First-principles data

Task: estimate the r²SCAN+U result for HfTi3O5 in P2_1/c (remark: the magnetic order is undecided).
Answer: largest local moment 0.71 μB, magnetization 0.00 T and magnitude of the spin polarization at the Fermi level 4 %